Compound, Space group, Case, Theory, Remark, Result
"dissociative electron ionisation of an isolated CoBr3 molecule giving neutral CoBr2, Br⁺ and 2 outgoing electrons", -, -, PBE0-D3(BJ)//ωB97X-D3(BJ), not checked against measurements, thermochemical threshold energy at 0 K 13.23 eV
isolated neutral Ne–Ru atom pair, -, "lowest electronic state located, positive if the negative end points away from Ru", scalar-relativistic r2SCAN, -, dipole moment (0.2 Å apart) -1.59 D; dipole moment (0.25 Å apart) 0.18 D; dipole moment (0.3 Å apart) 0.00 D; dipole moment (0.35 Å apart) 0.42 D; dipole moment (0.4 Å apart) 0.76 D; dipole moment (0.45 Å apart) 0.85 D
exchange reaction AlF3(g) + BH3(g) → AlHF2(g) + BH2F(g), -, -, collision-limit rate theory on r2SCAN-D4//ωB97X-D3(BJ), "not checked against measurements; no saddle was found, and the real rate may be far lower", "log10 of an upper bound on the rate constant in cm³ molecule⁻¹ s⁻¹ (100 °C, high-pressure limit) -10.6; log10 of an upper bound on the rate constant in cm³ molecule⁻¹ s⁻¹ (200 °C, high-pressure limit) -10.1; log10 of an upper bound on the rate constant in cm³ molecule⁻¹ s⁻¹ (300 °C, high-pressure limit) -9.8; log10 of an upper bound on the rate constant in cm³ molecule⁻¹ s⁻¹ (400 °C, high-pressure limit) -9.6"
the reaction HCO* → CH* + O* on Si-terminated IrSi(011) (axes b < a < c), -, -, optB88-vdW//rev-vdW-DF2, not checked against measurements, reaction energy (each species adsorbed separately) 0.99 eV
gaseous IrI3, -, name: iridium triiodide, ωB97X-D3(BJ), a ground state's spin is unsure, harmonic wavenumber (mode 1 of 6 in ascending order) 44 cm-1; harmonic wavenumber (mode 2 of 6 in ascending order) 45 cm-1; harmonic wavenumber (mode 3 of 6 in ascending order) 52 cm-1; harmonic wavenumber (mode 4 of 6 in ascending order) 226 cm-1; harmonic wavenumber (mode 5 of 6 in ascending order) 249 cm-1; harmonic wavenumber (mode 6 of 6 in ascending order) 249 cm-1
amorphous 4:2:3 indium-gallium-zinc oxide, -, "O atom (bonded to 1 In, 1 Ga and 1 Zn; 3.03 Å from the defect) at interstitial H (charge -1; as a hydroxyl; nearest metals Zn at 2.7 Å, Ga at 2.7 Å, Zn at 2.7 Å, In at 2.8 Å and In at 3.0 Å)", r2SCAN meta-GGA, "such values missed their lab check; a learned potential made the glass; metals trap two of the electrons, and in HSE06 such forms are almost never as stable as charge +1; includes a lasting rearrangement of the glass", quadrupole coupling C_Q of ¹⁷O 5.27 MHz; field-gradient asymmetry η 0.75
a free-standing (10-10) film of 8 cation layers cut from wurtzite (P63mc) ZnO, -, bare, LDA on r2SCAN+rVV10 geometries, not checked against measurements, surface energy (mean of both faces) 1.14 J/m²; energy relative to the bulk wurtzite (P63mc) phase 148.7 meV per cation; magnitude of the difference between its faces' vacuum levels 0.00 eV
gaseous MoHF⁻, -, "sextet, anion of: fluorohydridomolybdenum", ωB97X-D3(BJ), -, Hirshfeld charge on the Mo atom -0.19 e; Hirshfeld charge on the H atom -0.32 e; Hirshfeld charge on the F atom -0.49 e; Hirshfeld spin population on the Mo atom 4.83; Hirshfeld spin population on the H atom 0.07; Hirshfeld spin population on the F atom 0.10
"a free-standing (10-10) film of 12 cation layers cut from α (corundum, R-3c) Al2O3", -, "indexed on a 4.8 × 4.8 × 13.0 Å cell, with 3 NH3 taken up on each face per 62 Å² cell", r2SCAN+rVV10, not checked against measurements, "effective coordination number in cation layer 1 (counted from the surface, mean of both faces) 4.9; effective coordination number in cation layer 2 (counted from the surface, mean of both faces) 5.5; effective coordination number in cation layer 3 (counted from the surface, mean of both faces) 5.7; effective coordination number in cation layer 4 (counted from the surface, mean of both faces) 5.8; effective coordination number in cation layer 5 (counted from the surface, mean of both faces) 5.8; effective coordination number in cation layer 6 (counted from the surface, mean of both faces) 5.8"
aluminum nitride AlN, -, "Ge replacing N (Ge_{N}), charge 0, spin 1/2, about C1 symmetry, nucleus: Al with 4 N at 1.87 to 1.90 Å, 4.83 Å from the atom with the most spin", r2SCAN on HSE06 geometries, -, net spin on the atom (in its Voronoi cell) 0.006 electrons
tungsten silicide WSi2, I4/mmm, Ag replacing Si (Ag_{Si}), RPBE on r2SCAN geometries, not checked against measurements; may not be converged with the cell's size, solution energy (against bulk Ag and bulk Si) 2.61 eV
Cl-covered Ge(111), -, "reaction PH3(g) + Cl* → PH2* + HCl(g) (exchange with a surface group; the two bonds swap partners) at a surface Ge atom, 1.25 nm² cell", RPBE//r2SCAN+rVV10, not checked against measurements, "adsorption energy before reaction (negative if bound) 0.06 eV; reaction energy (from the separated reactants to the separated products) 0.25 eV; reaction energy (from the separated reactants to the adsorbed products, before desorption) 0.27 eV; desorption energy of the gaseous product -0.02 eV"